Simulation summary

Within optB88-vdW//rev-vdW-DF2, AlH(CH3)I adsorbed on Al/Cu-terminated θ-CuAl2(101) (remark: the same calculation in rev-vdW-DF2 missed its lab check on binding energies) is found to have a free energy of adsorption with harmonic vibrational contributions at 200 °C and 10 Pa of -0.27 eV, a free energy of adsorption with harmonic vibrational contributions at 300 °C and 10 Pa of 0.00 eV and a free energy of adsorption with harmonic vibrational contributions at 400 °C and 10 Pa of 0.27 eV.
Within r²SCAN+rVV10//rev-vdW-DF2, CH3NHCH2CH2N(CH3)CH3 adsorbate on Ni2Al3(10-11), Al-terminated (remark: the same calculation in rev-vdW-DF2 missed its lab check on binding energies) is found to have a free energy of adsorption with harmonic vibrational contributions at 200 °C and 10 Pa of -0.41 eV, a free energy of adsorption with harmonic vibrational contributions at 300 °C and 10 Pa of -0.10 eV and a free energy of adsorption with harmonic vibrational contributions at 400 °C and 10 Pa of 0.21 eV.
Within optB88-vdW//rev-vdW-DF2, atomic F adsorbate/RuAl(110) (mixed Al/Ru termination) (remark: the same calculation in rev-vdW-DF2 missed its lab check on binding energies) is found to have a free energy of adsorption with harmonic vibrational contributions at 200 °C and 10 Pa of -3.80 eV, a free energy of adsorption with harmonic vibrational contributions at 300 °C and 10 Pa of -3.59 eV and a free energy of adsorption with harmonic vibrational contributions at 400 °C and 10 Pa of -3.39 eV.
Within rev-vdW-DF2, CH2CHCHCH2 adsorbed on Hf/N-terminated HfN(100) (remark: this method missed its lab check on binding energies) is found to have a free energy of adsorption with harmonic vibrational contributions at 200 °C and 10 Pa of -1.06 eV, a free energy of adsorption with harmonic vibrational contributions at 300 °C and 10 Pa of -0.79 eV and a free energy of adsorption with harmonic vibrational contributions at 400 °C and 10 Pa of -0.51 eV.
Al(N(CH3)2)(C2H5)2 on Al-terminated D0_23 ZrAl3(110) was studied in optB88-vdW//rev-vdW-DF2 (remark: the same calculation in rev-vdW-DF2 missed its lab check on binding energies; some starts fell apart, so it may be short-lived), where its free energy of adsorption with harmonic vibrational contributions at 200 °C and 10 Pa equals -0.57 eV, its free energy of adsorption with harmonic vibrational contributions at 300 °C and 10 Pa equals -0.26 eV and its free energy of adsorption with harmonic vibrational contributions at 400 °C and 10 Pa equals 0.05 eV.
Al(CH3CH(CH2)CH3)2Cl adsorbed on Al-terminated NiAl(100) was studied in rev-vdW-DF2 (remark: this method missed its lab check on binding energies), where its free energy of adsorption with harmonic vibrational contributions at 200 °C and 10 Pa equals -0.87 eV, its free energy of adsorption with harmonic vibrational contributions at 300 °C and 10 Pa equals -0.58 eV and its free energy of adsorption with harmonic vibrational contributions at 400 °C and 10 Pa equals -0.29 eV.
Al(dmap)I2 adsorbed on Al/Cu-terminated η2-CuAl(001) (axes b < c < a) (dmap: 1-dimethylamino-2-propoxide) was studied in rev-vdW-DF2 (remark: this method missed its lab check on binding energies; some starts fell apart, so it may be short-lived), where its free energy of adsorption with harmonic vibrational contributions at 200 °C and 10 Pa equals -0.89 eV, its free energy of adsorption with harmonic vibrational contributions at 300 °C and 10 Pa equals -0.58 eV and its free energy of adsorption with harmonic vibrational contributions at 400 °C and 10 Pa equals -0.28 eV.
SiH3OC(CH3)(CHC(CH3)(O)) adsorbed on Ni/Si-terminated NiSi(010) (axes b < a < c) was studied in optB88-vdW//rev-vdW-DF2 (remark: the same calculation in rev-vdW-DF2 missed its lab check on binding energies; a lower, chelated state may have been missed), where its free energy of adsorption with harmonic vibrational contributions at 200 °C and 10 Pa equals -1.30 eV, its free energy of adsorption with harmonic vibrational contributions at 300 °C and 10 Pa equals -0.94 eV and its free energy of adsorption with harmonic vibrational contributions at 400 °C and 10 Pa equals -0.59 eV.